DFT results

Cs3Mo2I9 (space group P6_3/mmc, hexagonal) by r²SCAN+U+rVV10 → electron effective mass m_n* (density of states) 2.8 m_0, effective density of states in the conduction band at 300 K 1.2e+20 cm^-3, CB1–CB2 separation within the CBM spin channel 0.00 eV, effective mass of holes 2.4 m_0, density-of-states mass m_d* for holes 2.0 m_0, effective density of states in the valence band at 300 K 7.2e+19 cm^-3
Sr3SbBr3 (space group Pm-3m, cubic) by r²SCAN+rVV10 → formation energy -2.0 eV atom⁻¹
Cu2TiGa (space group F-43m, cubic) by DFT-r2SCAN → 3d-projected local density of states at the Fermi level per eV per copper atom 0.14, 3d-projected local density of states at the Fermi level per eV per titanium atom 1.31, 4s-projected local density of states at the Fermi level per eV per gallium atom 0.013, 4p-projected local density of states at the Fermi level per eV per gallium atom 0.30
Ti2ON2 (space group P1) by DFT-r2SCAN → nearest-neighbour Ti–N distance 1.92 angstrom, nearest-neighbour Ti–O distance 1.99 angstrom